First-principles data

With PBEsol + Landauer transport, we obtain for the Σ51 (117)[1-10] symmetric tilt grain boundary in rock-salt HfN (remark: the same calculation in r2SCAN missed its lab check on pure metals' clean boundaries) an areal resistance of 2.60 fΩ m², a ⟨R⟩, average electron reflection probability of 73.9 % and a Landauer–Büttiker conductance per unit area of 0.2845 ×10¹⁵ S/m².

Calculations on the Al-terminated θ-CuAl2(110) / about 5 Å of melt-quenched TaN / Al-terminated θ-CuAl2(110) junction (best of 3 small samples by total energy, bottom/middle/top order, close-packed rows ∥ close-packed rows) with LAK + Landauer transport (remark: the same calculation in r2SCAN missed its lab check on sharp joins of pure metals; a learned potential made the glass; the film has reacted with the leads) yield an areal resistance of 3.37 fΩ m², a ⟨R⟩, average electron reflection probability of 74.7 % and a Landauer–Büttiker conductance per unit area of 0.2217 ×10¹⁵ S/m².

With r2SCAN + Landauer transport, we obtain for the (314̄2) twin boundary of HCP Os (remark: this method missed its lab check) an areal resistance of 1.39 fΩ m², a ⟨R⟩, average electron reflection probability of 63.5 % and a Landauer–Büttiker conductance per unit area of 0.4558 ×10¹⁵ S/m².

With LAK + Landauer transport, we obtain for the Σ5 (430)/(100)[001] asymmetric tilt grain boundary in fcc Rh (remark: the same calculation in r2SCAN missed its lab check) an areal resistance of 0.475 fΩ m², a mean electron reflection probability for incidence from the (430) grain of 52.6 %, a mean electron reflection probability for incidence from the (100) grain of 53.4 % and a Landauer–Büttiker conductance per unit area of 1.116 ×10¹⁵ S/m².

With LAK + Landauer transport, we obtain for the (404̄3) twin boundary of MoP with the WC structure (remark: the same calculation in r2SCAN missed its lab check on pure metals' clean boundaries) an areal resistance of 2.16 fΩ m², a ⟨R⟩, average electron reflection probability of 58.3 % and a Landauer–Büttiker conductance per unit area of 0.2698 ×10¹⁵ S/m².

Calculations on the (112̄6) twin boundary of TaN with the WC structure with r2SCAN + Landauer transport (remark: this method missed its lab check on pure metals' clean boundaries; sensitive to the cell, as the crystal has few channels) yield an areal resistance of 183 fΩ m², a ⟨R⟩, average electron reflection probability of 81.9 % and a Landauer–Büttiker conductance per unit area of 0.004465 ×10¹⁵ S/m².

Calculations on the Σ3 (110) twist grain boundary in fcc Al with LAK + Landauer transport (remark: the same calculation in r2SCAN missed its lab check) yield an areal resistance of 0.419 fΩ m², a ⟨R⟩, average electron reflection probability of 35.9 % and a Landauer–Büttiker conductance per unit area of 0.8569 ×10¹⁵ S/m².

With PBEsol with spin–orbit coupling + Landauer transport, we obtain for the W2N (fcc metal with ordered N in half of its octahedral holes)(001) / fcc Rh(111) junction (written bottom/top, 5:15 surface unit cells matched, mismatch strain up to 1.5%, each crystal twisted by 4° from the previous one (close-packed rows)) (remark: the same calculation in r2SCAN missed its lab check on sharp joins of pure metals; an idealized interface; may not be converged) an areal resistance of 2.22 fΩ m², an average reflection probability for electrons incident from the lower W₂N of 54.9 %, a mean electron reflectance for downward incidence from the upper Rh of 85.5 % and a Landauer–Büttiker conductance per unit area of 0.3162 ×10¹⁵ S/m².

Calculations on the Σ11 (77-1)/(-5-57)[1-10] asymmetric tilt grain boundary in fcc Cu with r2SCAN + Landauer transport (remark: this method missed its lab check; a lower structure may exist; may depend on the cell's size) yield an areal resistance of 0.187 fΩ m², a mean electron reflection probability for incidence from the (771̄) grain of 19.5 %, a mean electron reflection probability for incidence from the (5̄5̄7) grain of 15.7 % and a Landauer–Büttiker conductance per unit area of 0.9419 ×10¹⁵ S/m².

Calculations on bcc-Ta ATGB Σ3 (332̄)/(1̄ 1̄ 14) (tilt axis [11̄0]) with PBEsol + Landauer transport (remark: the same calculation in r2SCAN missed its lab check) yield an areal resistance of 0.508 fΩ m², a mean electron reflection probability for incidence from the (332̄) grain of 46.8 %, a mean electron reflection probability for incidence from the (1̄ 1̄ 14) grain of 48.4 % and a Landauer–Büttiker conductance per unit area of 0.9376 ×10¹⁵ S/m².

Calculations on the bcc-Mo(110)/B1-TiN(001)/bcc-Mo(110) trilayer with 2 atomic layers of TiN (bottom/middle/top, surface cell ratio 7:5:7, ε_max = 2.6%, in-plane rotation of close-packed rows between adjacent crystals 9° (lower interface), 9° (upper interface)) with PBEsol + Landauer transport (remark: the same calculation in r2SCAN missed its lab check on sharp joins of pure metals; an idealized interface) yield an areal resistance of 1.44 fΩ m², a ⟨R⟩, average electron reflection probability of 64.3 % and a Landauer–Büttiker conductance per unit area of 0.4459 ×10¹⁵ S/m².

Calculations on the (21-33) twin boundary in WC-type WC with r2SCAN + Landauer transport (remark: this method missed its lab check on pure metals' clean boundaries) yield an areal resistance of 5.84 fΩ m², a ⟨R⟩, average electron reflection probability of 61.2 % and a Landauer–Büttiker conductance per unit area of 0.1048 ×10¹⁵ S/m².

Calculations on Ru-site Al in the asymmetrical (1 4̄ 1)/(1̄1 4̄ 5) GB (Σ27, 35.4°) of RuAl with the CsCl structure (lowest-energy of the configurations sampled, 7.06 antisite atoms nm⁻²) with LAK + Landauer transport (remark: the same calculation in r2SCAN missed its lab check on pure metals' clean boundaries; a lower structure may exist; may depend on the cell's size) yield an areal resistance of 3.03 fΩ m², a mean electron reflection probability for incidence from the (1 4̄ 1) grain of 79.7 %, a mean electron reflection probability for incidence from the (1̄1 4̄ 5) grain of 80.4 % and a Landauer–Büttiker conductance per unit area of 0.2640 ×10¹⁵ S/m².

Calculations on the bcc W(110) / C40 VSi2(0001) junction (listed from the bottom up, matched at 10:4 surface cells, strained by up to 0.5%, each crystal's close-packed rows turned from the last one's by 4°) with PBEsol + Landauer transport (remark: the same calculation in r2SCAN missed its lab check on sharp joins of pure metals; an idealized interface) yield an areal resistance of 3.13 fΩ m², a 1 − T̄ for electrons incident from the lower W (T̄ = mean transmission probability) of 76.7 %, an averaged electron reflection probability from the overlying VSi₂ side of 52.7 % and a Landauer–Büttiker conductance per unit area of 0.2066 ×10¹⁵ S/m².

Calculations on the MnP-type NiSi(010) / 7 atomic planes of N-terminated rock-salt TaN(111) / MnP-type NiSi(010) junction (listed from the bottom up, matched at 3:10:3 surface cells, strained by up to 2.3%, each crystal's close-packed rows turned from the last one's by 7° then 7°) with PBEsol + Landauer transport (remark: the same calculation in r2SCAN missed its lab check on sharp joins of pure metals; an idealized interface; a layer is distorted or partly rebuilt) yield an areal resistance of 6.74 fΩ m², a ⟨R⟩, average electron reflection probability of 79.2 % and a Landauer–Büttiker conductance per unit area of 0.1175 ×10¹⁵ S/m².

Calculations on Mo substituting for Si at the asymmetric 60° grain boundary (-9 3 4)/(-5 -1 20) in C11b MoSi2 (lowest-energy of the configurations sampled, 3.32 antisite atoms nm⁻²) with PBEsol + Landauer transport (remark: the same calculation in r2SCAN missed its lab check on pure metals' clean boundaries; sensitive to the cell, as the crystal has few channels) yield an areal resistance of 22.6 fΩ m², a mean electron reflection probability for incidence from the (9̄ 3 4) grain of 73.8 %, a mean electron reflection probability for incidence from the (5̄ 1̄ 20) grain of 78.5 % and a Landauer–Büttiker conductance per unit area of 0.03377 ×10¹⁵ S/m².

Calculations on the Σ9(114) symmetric [11̄0] tilt boundary in face-centered cubic silver with PBEsol + Landauer transport (remark: the same calculation in r2SCAN missed its lab check; a lower structure may exist; may depend on the cell's size) yield an areal resistance of 0.115 fΩ m², a ⟨R⟩, average electron reflection probability of 9.10 % and a Landauer–Büttiker conductance per unit area of 0.7890 ×10¹⁵ S/m².

Calculations on the Mo-Mo contact between bcc (110) faces with interfacial O at 14.2 at/nm² (from bottom to top, no twist between close-packed directions) with r2SCAN + Landauer transport (remark: this method missed its lab check on sharp joins of pure metals; an idealized interface) yield an areal resistance of 4.02 fΩ m², a ⟨R⟩, average electron reflection probability of 82.3 % and a Landauer–Büttiker conductance per unit area of 0.2048 ×10¹⁵ S/m².

With r2SCAN + Landauer transport, we obtain for the Si-terminated fluorite NiSi2(111) / 7 atomic planes of N-terminated rock-salt TaN(111) / Si-terminated fluorite NiSi2(111) junction (written from the bottom layer up, lattice-matched with 3:4:3 surface cells, strains up to 3%, close-packed rows misoriented by 30° at the lower interface and 30° at the upper, upper lead in the same crystal orientation as the lower) (remark: this method missed its lab check on sharp joins of pure metals; an idealized interface) an areal resistance of 7.37 fΩ m², a ⟨R⟩, average electron reflection probability of 83.4 % and a Landauer–Büttiker conductance per unit area of 0.1131 ×10¹⁵ S/m².

Calculations on the Σ29 (423)[11-2] symmetric tilt grain boundary in bcc Nb with PBEsol + Landauer transport (remark: the same calculation in r2SCAN missed its lab check) yield an areal resistance of 0.543 fΩ m², a ⟨R⟩, average electron reflection probability of 50.7 % and a Landauer–Büttiker conductance per unit area of 0.9326 ×10¹⁵ S/m².

With PBEsol with spin–orbit coupling + Landauer transport, we obtain for the fcc Ir(111) junction with an H areal density of 12.1 × 10¹⁸ m⁻² between the two Ir leads (written bottom/top, close-packed rows ∥, the two leads aligned with each other) (remark: the same calculation in r2SCAN missed its lab check on sharp joins of pure metals; an idealized interface) an areal resistance of 0.311 fΩ m², a ⟨R⟩, average electron reflection probability of 36.0 % and a Landauer–Büttiker conductance per unit area of 1.158 ×10¹⁵ S/m².

With LAK + Landauer transport, we obtain for the Ta-terminated NaCl-type TaN(111)/fcc Cu(111) heterostructure (written bottom/top, 9:13 surface unit cells matched, mismatch strain up to 1.2%, each crystal twisted by 14° from the previous one (close-packed rows)) (remark: the same calculation in r2SCAN missed its lab check on sharp joins of pure metals; an idealized interface) an areal resistance of 1.46 fΩ m², an average reflection probability for electrons incident from the lower TaN of 73.0 %, a mean electron reflectance for downward incidence from the upper Cu of 59.2 % and a Landauer–Büttiker conductance per unit area of 0.4542 ×10¹⁵ S/m².

Calculations on the Ru(0001) (A3)/Ir(111) (A1) heterojunction (the lowest in energy of 3 small samples, listed from the bottom up, strained by up to 0.3%, close-packed rows parallel, with about 25% of the atoms exchanged at random between the two interfacial planes) with PBEsol + Landauer transport (remark: the same calculation in r2SCAN missed its lab check on sharp joins of pure metals; the mixing is imposed, and needn't be stable) yield an areal resistance of 0.304 fΩ m², a 1 − T̄ for electrons incident from the lower Ru (T̄ = mean transmission probability) of 30.9 %, a mean electron reflectance for downward incidence from the upper Ir of 39.6 % and a Landauer–Büttiker conductance per unit area of 1.158 ×10¹⁵ S/m².

With r2SCAN + Landauer transport, we obtain for the hcp Ru(0001) / 12 atomic planes of O-terminated rutile RuO2(100) / hcp Ru(0001) junction (stack given from the bottom up, 12/5/12 in-plane cell matching, maximum strain 3%, parallel close-packed rows) (remark: this method missed its lab check on sharp joins of pure metals; an idealized interface; a layer is distorted or partly rebuilt; a lower structure may exist) an areal resistance of 3.69 fΩ m², a ⟨R⟩, average electron reflection probability of 86.3 % and a Landauer–Büttiker conductance per unit area of 0.2340 ×10¹⁵ S/m².

With r2SCAN + Landauer transport, we obtain for the hcp Ru(0001) / D022 Al3Ta(112) junction (written bottom/top, 13:3 surface unit cells matched, mismatch strain up to 2%, each crystal twisted by 21° from the previous one (close-packed rows)) (remark: this method missed its lab check on sharp joins of pure metals; an idealized interface; sensitive to the cell, as the crystal has few channels) an areal resistance of 6.87 fΩ m², a 1 − T̄ for electrons incident from the lower Ru (T̄ = mean transmission probability) of 94.8 %, an averaged electron reflection probability from the overlying Al₃Ta side of 27.4 % and a Landauer–Büttiker conductance per unit area of 0.08886 ×10¹⁵ S/m².

With PBEsol with spin–orbit coupling + Landauer transport, we obtain for the Σ57 (558)[1-10] symmetric tilt grain boundary in bcc W (remark: the same calculation in r2SCAN missed its lab check) an areal resistance of 1.30 fΩ m², a ⟨R⟩, average electron reflection probability of 50.6 % and a Landauer–Büttiker conductance per unit area of 0.3882 ×10¹⁵ S/m².

With r2SCAN + Landauer transport, we obtain for the Re(0001) (A3)/Rh(111) (A1) heterojunction (listed bottom to top, strain ≤ 1.3%, close-packed rows parallel) (remark: this method missed its lab check; an idealized interface; it has moments that may be an artifact) an areal resistance of 1.31 fΩ m², a 1 − T̄ for electrons incident from the lower Re (T̄ = mean transmission probability) of 65.9 %, a mean electron reflectance for downward incidence from the upper Rh of 75.2 % and a Landauer–Büttiker conductance per unit area of 0.5397 ×10¹⁵ S/m².

With LAK + Landauer transport, we obtain for the Mo-terminated A15 Mo3Al(001) / 7 atomic planes of N-terminated rock-salt TiN(111) / Mo-terminated A15 Mo3Al(001) junction (stack given from the bottom up, 3/10/3 in-plane cell matching, maximum strain 3.1%, parallel close-packed rows) (remark: the same calculation in r2SCAN missed its lab check on sharp joins of pure metals; an idealized interface; may not be converged; a lower structure may exist) an areal resistance of 5.03 fΩ m², a ⟨R⟩, average electron reflection probability of 75.5 % and a Landauer–Büttiker conductance per unit area of 0.1502 ×10¹⁵ S/m².

With LAK + Landauer transport, we obtain for the asymmetric 66° grain boundary (3 -2 5)/(-4 -1 5) in MnP-type NiSi (remark: the same calculation in r2SCAN missed its lab check on pure metals' clean boundaries; a lower structure may exist; may depend on the cell's size) an areal resistance of 1.99 fΩ m², a mean electron reflection probability for incidence from the (3 2̄ 5) grain of 54.0 %, a mean electron reflection probability for incidence from the (4̄ 1̄ 5) grain of 55.0 % and a Landauer–Büttiker conductance per unit area of 0.2738 ×10¹⁵ S/m².

Calculations on the (101)[010] symmetric tilt grain boundary in θ-CuAl2 with LAK + Landauer transport (remark: the same calculation in r2SCAN missed its lab check on pure metals' clean boundaries; a lower structure of the clean boundary exists) yield an areal resistance of 0.678 fΩ m², a ⟨R⟩, average electron reflection probability of 39.3 % and a Landauer–Büttiker conductance per unit area of 0.5804 ×10¹⁵ S/m².

Calculations on the Σ19 (532)[-111] symmetric tilt grain boundary in rock-salt TiN with r2SCAN + Landauer transport (remark: this method missed its lab check on pure metals' clean boundaries; may not be converged) yield an areal resistance of 1.28 fΩ m², a ⟨R⟩, average electron reflection probability of 62.1 % and a Landauer–Büttiker conductance per unit area of 0.4857 ×10¹⁵ S/m².

Calculations on the CsCl-type NiAl(110) / one sheet of h-BN / CsCl-type NiAl(110) junction (listed from the bottom up, matched at 9:20:9 surface cells, strained by up to 1.6%, each crystal's close-packed rows turned from the last one's by 14° then 14°, taking the sheet's zigzag rows) with LAK + Landauer transport (remark: the same calculation in r2SCAN missed its lab check on sharp joins of pure metals; an idealized interface; a lower structure may exist) yield an areal resistance of 35.4 fΩ m², a ⟨R⟩, average electron reflection probability of 97.3 % and a Landauer–Büttiker conductance per unit area of 0.02747 ×10¹⁵ S/m².